We ran r2SCAN on TiMo2Si6 (C222) and found that its atomic volume is 14 Å³ per atom. When Ba₂BrCuO₂ (R3̄m) is calculated with derived from HSE06, and from the study of self-trapping (r2SCAN+rVV10, with the carrier's self-interaction removed), with any spin-orbit correction, the calculated conduction band minimum relative to the small hole polaron level, with any spin-orbit correction to Eg is 2.77 eV. When AgSc₂Zr (P4/mmm) is calculated with r2SCAN, the calculated band gap is 0.0 eV. When GaY₃ (Pm3̄m) is calculated with r2SCAN, the formation energy is -0.3 eV atom⁻¹. When cation-ordered wurtzite N₄WZn₃ is calculated with r2SCAN, the lowest formation energy of an AB + BA antisite defect pair is 4.58 eV. We ran r2SCAN+rVV10 on V_O⁰ in O₄SrTe (Pbcn) and found that its total magnetic moment change ΔM upon vacancy formation is 0.00 μ_B. When CdS₄Zn₃ (P4̄3m) is calculated with G0W0 from r2SCAN (with r2SCAN's spin-orbit coupling added), the smallest direct bandgap in single-shot GW (G₀W₀) with spin–orbit effects is 3.24 eV and the calculated G0W0+SOC direct–fundamental gap difference is 0.00 eV. We ran r2SCAN on As₂₄FNb₂₄Te₂₄ (Fmmm) (non-spin-polarized) and found that its atomic volume is 21 Å³ per atom. When the (001) face of Ag₅Cd₄Li (P1̄) is calculated with the study of adsorption in HSE06 (starting from r2SCAN's structures), the ΔE_ads(CO) at the HSE06 level is -0.15 eV. We ran r2SCAN+D4 on CdI2-type HfTe₂ and found that its shear modulus of elasticity is 19 GPa and its Young's modulus is 44 GPa. We ran r2SCAN on the (001) face of Nb₂O₁₂Y₅ (P1̄) and found that its ionization energy is 4.1 eV. We ran rev-vdW-DF2 on the (102̄) face of Te₃Ti (P2₁/m) and found that its specific surface energy is 0.3 J m⁻². When Cuᵢ in AgAlMg₂Te₄ (I4̄2m) is calculated with the study of a defect (r2SCAN+rVV10, against HSE06's band edges), the formation energy of the defect with the Fermi level at mid-gap, under growth conditions that favour it is 1.28 eV and the interstitial formation energy at mid-gap (elemental reference) is 1.28 eV. When C₃Mo₂V₂ (C2/m) is calculated with PBEsol, the mass per unit volume is 7.54 g/cc, the formation energy ΔEcp relative to the most competing phases is 54 meV atom⁻¹ and the N(EF) is 0.51 per eV per atom. When CaSnTe₂ (R3̄m) is calculated with r2SCAN, the net magnetization is 0.0 μB per atom. When In2Ti2O7 (Fd-3m) is calculated with r2SCAN+rVV10, the mass per unit volume is 5.95 g/cc, the formation energy ΔEcp relative to the most competing phases is 106 meV atom⁻¹ and the cohesive energy is 5.78 eV atom⁻¹. When LaPS (Pnma) is calculated with HSE06, the atomic volume is 23 Å³ per atom. We ran r2SCAN+rVV10 on the (0001) face of MoSSe (P3̄m1) (remark: edges about 0.8 eV deeper on a face of like energy) and found that its semi-local DFT electron affinity (EA) is 3.93 eV and its semi-local DFT ionization potential (IP) is 4.53 eV. When AgCdInS₃ (Cm) is calculated with an optimally tuned hybrid with spin-orbit coupling, the calculated band gap is 1.6 eV. When Cuᵢ in As₇Ga₈Sb (F4̄3m) is calculated with the study of a defect (r2SCAN, against HSE06's band edges), the formation energy of the defect with the Fermi level at mid-gap, under growth conditions that favour it is 1.47 eV and the interstitial formation energy at mid-gap (elemental reference) is 1.47 eV. When Se on N's site in C4N6 (Cmce) is calculated with the study of a defect in HSE06 (in r2SCAN+rVV10's lattice), the donor level below the CBM (HSE06) is 2.54 eV and the HSE06-calculated depth ΔE of the deepest defect level from the closer of Ec and Ev is 0.45 eV. We ran r2SCAN+rVV10 on Bi₂Se₄Sr (R3̄m) and found that its atomic volume is 30 Å³ per atom. We ran r2SCAN on IrO₆Sc₃ (R3̄) and found that its atomic volume is 12 Å³ per atom. We ran r2SCAN+rVV10 on Ag₂CdSe₂SiTe₂ (C2) (remark: with spin-orbit coupling) and found that its formation energy ΔEcp relative to the most competing phases is 61 meV atom⁻¹. When the (101̄1) face of HfTi₃ (P6/mmm) is calculated with r2SCAN+rVV10, the specific surface energy is 2.5 J m⁻². We ran r2SCAN on KVMoO6 (Pnma) and found that its shear modulus of elasticity is 24 GPa and its Young's modulus is 60 GPa. We ran r2SCAN+rVV10 on a neutral Si vacancy in LiSiF5 (P-1) (Si-rich) and found that its formation energy E_f is 17.6 eV. We ran r2SCAN on barytocalcite BaC₂CaO₆ and found that its formation energy is -2.4 eV atom⁻¹. When the (001) face of La₂NiSb (Pnma) is calculated with r2SCAN+rVV10, the specific surface energy is 1.0 J m⁻². We ran r2SCAN on CuPd₂ (I4/mmm) and found that its formation energy is -0.1 eV atom⁻¹. We ran r2SCAN+rVV10 on the (001) face of As₂O₇Ti (C2/c) and found that its specific surface energy is 1.1 J m⁻². We ran r2SCAN on the (111) face of B₂Ru₂Sr (Fddd) and found that its electron work function is 2.6 eV.